* scandium-doped AlN, rocksalt phase, doping level 16.7% of cation sites, unstressed, disorder represented by a single Al40Sc8N48 quasirandom cell: DFT-r2SCAN (remark: the same calculation in r2SCAN+rVV10 missed its lab check) total energy relative to the wurtzite structure 250.1 meV per formula unit
* Zr-doped layered hexagonal AlN with charge-compensating cation vacancies (Zr on 18.8%, vacancies on 6.25% of cation sites), layers held flat, unstressed, disorder represented by a single Al36Zr9N48 quasirandom cell: DFT-r2SCAN (remark: not checked against measurements) total energy relative to the wurtzite structure 114.2 meV per formula unit
* zincblende Al0.75Sc0.25N with 2.08% of the cations replaced by Zn and 2.08% of the anions by O, unstressed, disorder represented by a single Al35Sc12ZnN47O quasirandom cell: r²SCAN+rVV10 (remark: not checked against measurements) total energy relative to the wurtzite structure 99.2 meV per formula unit
* layered hexagonal (held flat) Ga0.75Sc0.25N with compensating vacancies on 2.08% of the cation sites and compensating vacancies on 2.08% of the N sites, unstressed, disorder represented by a single Ga35Sc12N47 quasirandom cell: DFT (LDA) (remark: not checked against measurements) total energy relative to the wurtzite structure 230.6 meV per formula unit
* AlN:Cr (41.7 cat%), layered hexagonal structure with the layers fixed flat, unstressed, disorder represented by a single Al28Cr20N48 quasirandom cell: DFT-PBEsol (remark: not checked against measurements; an electronic state is unsure; a structure has almost no gap, so the k-mesh may be too coarse; sensitive to the k-mesh or electronic state) total energy relative to the wurtzite structure 2.1 meV per formula unit
* zinc-blende-type AlN alloyed with Sc at a cation fraction of 41.7%, unstressed, disorder represented by a single Al28Sc20N48 quasirandom cell: DFT-PBEsol (remark: not checked against measurements) total energy relative to the wurtzite structure 113.0 meV per formula unit
* NaCl-type Zn0.67Mg0.33O with Ti on 2.08% of cation sites, compensated by 2.08% cation-site vacancies, unstressed, disorder represented by a single Zn30Mg16TiO48 quasirandom cell: DFT (LDA) (remark: the same calculation in r2SCAN+rVV10 missed its lab check) total energy relative to the wurtzite structure 11.9 meV per formula unit
* zinc-blende-type Al0.67Sc0.33N alloyed with Ga at a cation fraction of 50%, unstressed, disorder represented by a single Ga24Sc16Al8N48 quasirandom cell: DFT (LDA) (remark: not checked against measurements) total energy relative to the wurtzite structure 64.5 meV per formula unit
* Al0.67Sc0.33N:Ga (33.3 cat%), layered hexagonal structure with the layers fixed flat, unstressed, disorder represented by a single Sc16Al16Ga16N48 quasirandom cell: DFT-PBEsol (remark: not checked against measurements) total energy relative to the wurtzite structure 121.6 meV per formula unit
* zinc-blende-type GaN alloyed with Er at a cation fraction of 33.3%, unstressed, disorder represented by a single Ga32Er16N48 quasirandom cell: DFT-PBEsol (remark: not checked against measurements) total energy relative to the wurtzite structure 63.1 meV per formula unit
* zinc blende AlN with Zn on 33.3% of the cation sites and V on 16.7% of the cation sites, stress-free, one quasi-random Al24Zn16V8N48 cell: DFT-PBEsol (remark: not checked against measurements) total energy relative to the wurtzite structure 6.3 meV per formula unit
* zinc blende AlN with In on 41.7% of the cation sites, stress-free, one quasi-random Al28In20N48 cell: r²SCAN+rVV10 (remark: not checked against measurements) total energy relative to the wurtzite structure 7.6 meV per formula unit
* layered hexagonal (held flat) ZnO with Mg on 50% of the cation sites, stress-free, one quasi-random Zn24Mg24O48 cell: r²SCAN+rVV10 (remark: not checked against measurements) total energy relative to the wurtzite structure 6.1 meV per formula unit
* B3-type GaN with cation-site occupancies of 4.17% Zn and 2.08% Ta, unstressed, disorder represented by a single Ga45Zn2TaN48 quasirandom cell: DFT (LDA) (remark: not checked against measurements) total energy relative to the wurtzite structure 19.8 meV per formula unit
* Sc:GaN (layered hexagonal, held planar, 16.7 cat.% Sc, full dopant columns along [0001]), relaxed lattice, Ga40Sc8N48 simulation cell: HSE06 on r²SCAN+rVV10 geometries (remark: not checked against measurements) total energy relative to the wurtzite structure 350.1 meV per formula unit
* B3-type ZnO with cation-site occupancies of 16.7% Li and 16.7% B, unstressed, disorder represented by a single Zn32Li8B8O48 quasirandom cell: r²SCAN+rVV10 (remark: not checked against measurements) total energy relative to the wurtzite structure -0.7 meV per formula unit
* Mg/Ti co-doped rocksalt AlN with 8.33% Mg and 8.33% Ti on the cation sites, unstressed, disorder represented by a single Al40Mg4Ti4N48 quasirandom cell: DFT (LDA) (remark: the same calculation in r2SCAN+rVV10 missed its lab check) total energy relative to the wurtzite structure 85.8 meV per formula unit
* (Zn, Mo) co-doped layered hexagonal AlN with 6.25% Zn and 2.08% Mo on the cation sites, layers held flat, unstressed, disorder represented by a single Al44Zn3MoN48 quasirandom cell: DFT-r2SCAN (remark: not checked against measurements) total energy relative to the wurtzite structure 215.8 meV per formula unit
* rock salt Ga0.75Sc0.25N with La on 2.08% of the cation sites, stress-free, one quasi-random Ga35Sc12LaN48 cell: DFT (LDA) (remark: the same calculation in r2SCAN+rVV10 missed its lab check) total energy relative to the wurtzite structure 452.6 meV per formula unit
* rocksalt (RS) Al0.67Sc0.33N supercell with substitutional doping of 4.17 Be per 100 cations and 4.17 O per 100 anions, unstressed, disorder represented by a single Al30Sc16Be2N46O2 quasirandom cell: DFT (LDA) (remark: the same calculation in r2SCAN+rVV10 missed its lab check) total energy relative to the wurtzite structure 19.2 meV per formula unit
* layered hexagonal (held flat) Ga0.75Sc0.25N with Gd on 8.33% of the cation sites, stress-free, one quasi-random Ga32Sc12Gd4N48 cell: DFT (LDA) (remark: not checked against measurements) total energy relative to the wurtzite structure 210.6 meV per formula unit
* rock salt Al0.83Sc0.17N with In on 16.7% of the cation sites, stress-free, one quasi-random Al32Sc8In8N48 cell: HSE06 on r²SCAN+rVV10 geometries (remark: the same calculation in r2SCAN+rVV10 missed its lab check) total energy relative to the wurtzite structure 327.6 meV per formula unit
* rock salt Al0.67Sc0.33N with Ti on 4.17% of the cation sites and C on 4.17% of the anion sites, stress-free, one quasi-random Al30Sc16Ti2C2N46 cell: DFT-r2SCAN (remark: the same calculation in r2SCAN+rVV10 missed its lab check) total energy relative to the wurtzite structure 138.0 meV per formula unit
* rocksalt (RS) Al0.75Sc0.25N supercell with substitutional doping of 4.17 Mg per 100 cations and 4.17 O per 100 anions, unstressed, disorder represented by a single Al34Sc12Mg2N46O2 quasirandom cell: DFT (LDA) (remark: the same calculation in r2SCAN+rVV10 missed its lab check) total energy relative to the wurtzite structure 44.1 meV per formula unit
* beryllium-doped ZnO, rocksalt phase, doping level 16.7% of cation sites, unstressed, disorder represented by a single Zn40Be8O48 quasirandom cell: HSE06 on r²SCAN+rVV10 geometries (remark: the same calculation in r2SCAN+rVV10 missed its lab check) total energy relative to the wurtzite structure 327.0 meV per formula unit
* gallium-doped AlN, rocksalt phase, doping level 16.7% of cation sites, unstressed, disorder represented by a single Al40Ga8N48 quasirandom cell: r²SCAN+rVV10 (remark: this method missed its lab check) total energy relative to the wurtzite structure 426.7 meV per formula unit
* layered hexagonal (held flat) GaN with Be on 6.25% of the cation sites and compensating vacancies on 2.08% of the N sites, stress-free, one quasi-random Ga45Be3N47 cell: DFT-PBEsol (remark: not checked against measurements) total energy relative to the wurtzite structure 425.1 meV per formula unit
* rock salt AlN with In on 8.33% of the cation sites, stress-free, one quasi-random Al44In4N48 cell: DFT-r2SCAN (remark: the same calculation in r2SCAN+rVV10 missed its lab check) total energy relative to the wurtzite structure 439.3 meV per formula unit
* layered hexagonal (held flat) AlN with Gd on 4.17% of the cation sites, stress-free, one quasi-random Al46Gd2N48 cell: DFT (LDA) (remark: not checked against measurements) total energy relative to the wurtzite structure 192.8 meV per formula unit
* B3-type GaN with cation-site occupancies of 25% Ca and 25% Ti, unstressed, disorder represented by a single Ga24Ca12Ti12N48 quasirandom cell: DFT-r2SCAN (remark: not checked against measurements) total energy relative to the wurtzite structure 113.8 meV per formula unit
* scandium-doped GaN, rocksalt phase, doping level 50% of cation sites, unstressed, disorder represented by a single Ga24Sc24N48 quasirandom cell: DFT-r2SCAN (remark: the same calculation in r2SCAN+rVV10 missed its lab check) total energy relative to the wurtzite structure 198.2 meV per formula unit
* ZnO:Be (50 cat%), layered hexagonal structure with the layers fixed flat, unstressed, disorder represented by a single Zn24Be24O48 quasirandom cell: r²SCAN+rVV10 (remark: not checked against measurements) total energy relative to the wurtzite structure 223.3 meV per formula unit